First-principles data

MACE-MPA-0 (machine-learned potential) gives LaCo₄Si (space group Cmmm) a polycrystalline shear modulus in the Voigt-Reuss-Hill approximation of 42.78 GPa, an E_Hill of 115.5 GPa, a Poisson's ratio (Voigt–Reuss–Hill average) of 0.350, a longitudinal wave velocity of the polycrystalline aggregate of 4.886 km s⁻¹, a polycrystalline transverse sound velocity of 2.349 km s⁻¹ and a θ_D^el of 323.4 K.
OFR2 gives AuAsS4 (space group C2/c) (remark: doubtful: it includes the strain energy of another functional's geometry) an E_f of 0.00 eV per atom.
PBEsol gives TiFe5 (space group F-43m) a bulk elastic modulus of 188 GPa.
r2SCAN predicts that UPd₂Si₂ (space group I4/mmm) (+1.2% biaxial strain in the (001) plane) has a net spin moment of 0.00 μB per atom.
HSE06 predicts that ordered Hf₀.₂Ti₀.₈N (space group I4/mmm) (+2.25% uniaxial strain along [110]) has a DOS near E_F (about ±0.2 eV) of 0.341 states/eV per atom, a strain-induced change in total energy of 7.795 meV per atom and a uniaxial stress σ (positive in tension) of 10.69 GPa.
optB88-vdW gives SiSb (space group R3m) an atomic volume of 28.9 Å³/atom.
MACE-MPA-0+D3(BJ) (machine-learned potential) gives Mg₂CdSn₃O₆ (space group Cm) a polycrystalline shear modulus in the Voigt-Reuss-Hill approximation of 20.93 GPa, an E_Hill of 57.66 GPa, a Poisson's ratio (Voigt–Reuss–Hill average) of 0.378, a longitudinal wave velocity of the polycrystalline aggregate of 4.690 km s⁻¹, a polycrystalline transverse sound velocity of 2.080 km s⁻¹ and a θ_D^el of 269.0 K.
PBEsol gives BaLiNiF₆ (space group C2) a net spin moment of 0.11 μB per atom.
PBEsol+SOC predicts that a 2D slab of GeSeTe (+1% biaxial strain in its plane) has a DOS near E_F (about ±0.2 eV) of 0.576 states/eV per atom.
HSE06 predicts that Rb₃RhH₆ (space group Fm-3m) has a theoretical E_g (direct) of 4.556 eV.
r2SCAN gives Cu3ZnAl2 (space group Imma) (-3.6% biaxial strain in the (001) plane) a theoretical band gap of 0.00 eV.
PBEsol predicts that KBrCl₆ (space group C2/m) (remark: doubtful) has a m_e* of 0.53 m_0.
PBEsol predicts that Nb₅Se₄ (space group I4/m) has an atomic volume of 18.4 Å³/atom.
OFR2 predicts that Nb₄MoGa (space group P4/mcc) has an atomic volume of 17.4 Å³/atom.
r2SCAN+rVV10 gives Mo3VTe8 (space group Pmm2) an E_f of -0.32 eV per atom.
PET-OMat-S (machine-learned potential) gives MnP-type RuP an atomic volume of 13.6 Å³/atom.
r2SCANh gives Cu₂ZnGeSe₄ (space group Pmn2₁) (+1.6% biaxial strain in the (100) plane) a theoretical band gap of 0.75 eV. When unstrained Cu2ZnGeSe4 (phase not stated) is measured, the band gap is 1.57 eV (300 K, direct, average or recommended value).
LDA predicts that Pb₃HgTe₄ (space group P4/mmm) has a theoretical band gap of 0.00 eV.
r2SCAN predicts that C15 ZrMo₂ (space group Fd-3m) has a frequency of the lowest Γ-point optical mode (negative values denote imaginary frequencies) of 170.9 cm⁻¹.
r2SCAN+D3(BJ) gives ordered MoS₁.₅Te₀.₂₅Se₀.₂₅ (space group Pm) an atomic volume of 19.0 Å³/atom.
r2SCAN predicts that Ti₂BiSb₃ (space group Fmm2) (-0.5% biaxial strain in the (001) plane) has a theoretical band gap of 0.00 eV.
PBEsol predicts that Zr2V2S7Se (space group Cm) has an E_f of -1.15 eV per atom.
PET-MAD-S 1.6 (machine-learned potential) predicts that SnGe₂SeTe₂ (space group P-3m1) (+3% biaxial strain in the (11-20) plane, other dimensions held) has a strain-induced change in total energy of 15.62 meV per atom and an average in-plane normal stress (+ tensile, − compressive) of 2.870 GPa.
r2SCAN+rVV10 gives SrCdSCl₂ (space group P2/m) a theoretical band gap of 2.37 eV.
HSE06+BSE predicts that RaBi₂O₆ (space group P-31m) (on the lattice of RaSb2O6) has a lowest direct exciton binding energy of 0.590 eV and a n at 589 nm including e–h interaction of 2.109.
r2SCAN gives Hf₃Zr₃GaBi₂ (space group P-62m) (+1.5% biaxial strain in the (11-20) plane) an atomic volume of 22.7 Å³/atom.
HSE06+D3 predicts that C₄H₁₂Sb₁₀S₈ (space group P-1) (at 2 GPa) has an atomic volume of 18.5 Å³/atom.
PBEsol predicts that Mo₃RuIrPt (space group Amm2) (+1.2% uniaxial strain along [001]) has a DOS near E_F (about ±0.4 eV) of 0.781 states/eV per atom and a uniaxial stress σ (positive in tension) of 4.189 GPa.
PET-MAD-S 1.6 (machine-learned potential) predicts that CaLiSeF (space group P4/nmm) has an E_f of -2.70 eV per atom.
rVV10 predicts that Ga₃PAs₂ (space group Immm) has a DOS near E_F (about ±0.2 eV) of 0.563 states/eV per atom.
r2SCAN+SOC predicts that TiCr2NbO8 (space group C222) has a net spin moment of 0.42 μB per atom.
MS-PBEl predicts that FeRu4In5 (space group P4/mmm) (at 5 GPa) has an atomic volume of 16.0 Å³/atom.